r2SCAN+rVV10 with HSE06 band edges predicts that an Au (100)/AgGaS₂ (101) stack (remark: this method failed a lab check: a barrier's change between two metals on one substrate) has a Schottky barrier to the conduction band of 0.915 eV and a Schottky barrier to the valence band of 1.36 eV.
r2SCAN+rVV10 with HSE06 band edges gives an Ag (110)/CdAs₂ (100) stack, fit 3 (remark: this method failed a lab check: a barrier's change between two metals on one substrate) a Schottky barrier to the conduction band of 0.148 eV and a Schottky barrier to the valence band of 0.762 eV.
r2SCAN+rVV10 with HSE06 band edges predicts that Pnnm InS(100) on Pnma YScO3(100) has an Ev(InS) - Ev(YScO₃) of 1.07 eV and an Ec(InS) - Ec(YScO₃) of -3.35 eV.
r2SCAN+rVV10 gives NbAs (103) on a Ta₂O₅ (110) substrate (remark: this method failed a lab check: work of separation) a work of separation per unit area of 0.760 J/m^2.
r2SCAN+rVV10 gives P-3m1 Ta2C(0001) on I4/mmm Sr3Ti2O7(001) (remark: this method failed a lab check: work of separation) a work of separation per unit area of 1.36 J/m^2.
r2SCAN+rVV10 gives TlAgTe (100) on a trigonal SiO₂ (101̄0) substrate a shortest interatomic distance across the interface of 2.37 Å.
r²SCAN predicts that Tc₃Al/SiO₂ (remark: a learned potential made the glass) has an effective metal work function of 4.23 eV, a work function of the separated electrode of 4.28 eV and a rigid work of separation of 1.05 J/m^2.
r2SCAN+rVV10 gives Rh(111) on SrO-ended SrTiO3(001) (cubic perovskite structure) (remark: this method failed a lab check: a work of adhesion's change between two substrates) an interface separation energy of 1.03 J/m^2, a work of adhesion (capped at twice the metal surface energy) of 1.03 J/m^2 and a wetting angle θ of 128 °.